Calculations on intact Al–O bond near the amorphous ZrO₂/amorphous Al₂O₃ interface (1.0 Å into the amorphous Al2O3 from interface 1, total charge 0, reaction: among the atoms of Al-O + HF, a step that breaks Zr-F, Zr-F, O-Al, O-H and Al-O and forms O-H, Al-F and Al-F) with DFT-HSE06 (remark: one path at one site in one model; a more direct path may be much lower; an end point may not be fully relaxed; not checked against measurements) yield an energy of the transition state relative to the neutral site alone and HF in the gas of 1.27 eV.